With evGW0@r²SCAN, we obtain for ordered Zr0.5Ti0.5GeO4 (Immm, no. 71) a computed lowest direct band-gap energy E_dir of 3.512 eV.
With r²SCAN+D3(BJ)-ATM, we obtain for AgCuMgSiSe4 (I-4, no. 82) a ΔEf of -0.61 eV atom⁻¹.
With r²SCAN, we obtain for Hf2AlB6 (P6/mmm, no. 191) a length of lattice vector a of 5.350 Å, a unit cell dimension c of 3.424 Å, a crystallographic density Dx of 8.781 g/cm³ and a nearest-neighbor distance averaged over all atoms of 2.001 Å.
Calculations on IrNiCu2 (Pmm2, no. 25) with r²SCAN yield a ρ(300 K) of 18.6 uOhm cm.
With r²SCAN+D4, we obtain for Cs3K2AuSb2 (R-3m, no. 166) a cell volume per atom of 40.8 A^3/atom.
With r²SCAN, we obtain for LiSr2LaSe4 (P2/m, no. 10) a crystallographic density Dx of 4.589 g/cm³, a nearest-neighbor distance averaged over all atoms of 3.001 Å, a length of lattice vector a of 7.417 Å, a lattice parameter b of 4.380 Å, a unit cell dimension c of 7.498 Å and a ∠(a, c) of the conventional cell of 108.9 °.
With MACE-MPA-0 (machine-learned potential), we obtain for Y5GaN6 (P2/m, no. 10) a lowest optical phonon frequency at Γ (imaginary shown as negative) of -100.4 cm⁻¹.
Calculations on TaAu (P4/mmm, no. 123) with EAM (force field) (remark: doubtful: it relaxed to a cell whose proportions differ from the given one's by over 8%) yield a cell volume per atom of 17.9 A^3/atom.
Calculations on Nb3W5 (C2, no. 5) with PBEsol yield a near-Fermi-level density of states (DOS, window half-width ≈ 0.2 eV) of 0.461 states/eV per atom, a Hill-averaged shear modulus GH of 110.6 GPa, a modulus of elasticity (Hill average) of 291.6 GPa, a Poisson's ratio (Voigt–Reuss–Hill average) of 0.318, a polycrystalline P-wave velocity of 5.209 km/s and a speed of sound (shear waves, polycrystal) of 2.688 km/s.
With mBEEF, we obtain for Fe2Co (P-3m1, no. 164) a near-Fermi-level density of states (DOS, window half-width ≈ 0.2 eV) of 0.344 states/eV per atom, a spin polarisation near the Fermi level of -22.69 % and a largest local magnetic moment (spin contribution) of 2.853 μB.
With PET-OMat-S (machine-learned potential), we obtain for MgTaRh2 (I4/mmm, no. 139) a c44 of 85.48 GPa, a Poisson's ratio (Voigt–Reuss–Hill average) of 0.339, a polycrystalline P-wave velocity of 4.994 km/s, a speed of sound (shear waves, polycrystal) of 2.467 km/s and an elastic Debye temperature θD of 330.3 K.
Calculations on CoI3 (R-3) (at 1.5 GPa) with DD-r²SCANH yield a computed lowest direct band-gap energy E_dir of 1.711 eV.